Computed values

According to r2SCAN, a neutral S vacancy in ordered Mg<sub>0.75</sub>Zn<sub>0.25</sub>S (space group P-43m, no. 215) (S-rich conditions) has an energy of formation of 4.5 eV.

At the r2SCAN+rVV10 level, a neutral Te vacancy in ordered Hg<sub>0.4</sub>Cd<sub>0.4</sub>Zn<sub>0.2</sub>Te (space group I-4m2, no. 119) (2c site (0, 0.5, 0.25), under Te-rich conditions) (remark: ends as Hg on Te's site beside a vacancy of Hg) shows an energy of formation of 1.3 eV.

At the r2SCAN level, a neutral B vacancy in W2Fe5SiB2 (space group P4/mbm) (B-rich) shows an energy of formation of 1.9 eV.

At the r2SCAN+U level, a neutral Ni vacancy in rutile-type nickel(II) fluoride (Ni-rich conditions) shows an energy of formation of 7.2 eV.

At the r2SCAN level, a neutral B vacancy in B27 iron monoboride (B-rich conditions) shows an energy of formation of 0.9 eV.

According to r2SCAN, a neutral Au vacancy in AuMn<sub>4</sub>Ti<sub>5</sub> (space group P4/mmm, no. 123) (Au-rich conditions) has an energy of formation of 1.6 eV.

According to r2SCAN, a neutral C vacancy in chromium gallium carbide (space group P6<sub>3</sub>/mmc, no. 194) (C-rich conditions) has an energy of formation of 1.7 eV.

At the r2SCAN level, a neutral Zr vacancy in calcium zirconium oxide (space group R3c, no. 161) (Zr-rich conditions) shows an energy of formation of 15.7 eV.